Q: What does r2SCAN+rVV10 give for a film of AlInP2(001) [P-4m2] [zincblende (100)] on YCuS2(100) [Pnma]?
A: The work of separation is 0.63 J/m², the shortest distance across is 2.64 Å and the interface dipole is -0.18 eV.

Task: estimate the r2SCAN+rVV10 result for a film of CdS(111)A [F-43m] on Be2C(111) [Fm-3m].
Answer: work of separation 0.60 J/m², shortest distance across 2.54 Å and interface dipole 0.31 eV

Task: estimate the r2SCAN+rVV10 result for a film of Co(110) [Fm-3m] on PbSe(110) [Fm-3m] (remark: this method failed a lab check: work of separation).
Answer: work of separation 1.81 J/m²

Task: estimate the r2SCAN+rVV10 result for P6/mmm YSi2(10-10) on P-3m1 La2O2Se(01-11) (remark: this method failed a lab check: work of separation).
Answer: work of separation 0.75 J/m²

Task: estimate the r2SCAN+rVV10 result for a film of ZnTe(100) [F-43m] on LaAsTe(101) [Pnma].
Answer: work of separation 0.49 J/m², shortest distance across 2.65 Å and interface dipole 0.88 eV

Task: estimate the r2SCAN+rVV10 result for a film of PdCoO2(01-15) [R-3m] on Pd4S(110) [P-42_1c].
Answer: work of separation 2.98 J/m², shortest distance across 2.06 Å and contact potential -0.44 eV

Q: What does r2SCAN+rVV10 give for a film of La(0001) [P6_3/mmc] on MgGeO3(11-1) [C2/c] (remark: this method failed a lab check: work of separation)?
A: The work of separation is 2.40 J/m².

Task: estimate the r2SCAN+rVV10 result for a film of NbIr3(111) [Pm-3m] on Sr(0001) [P6_3/mmc].
Answer: work of separation 2.52 J/m², shortest distance across 2.82 Å and contact potential 2.44 eV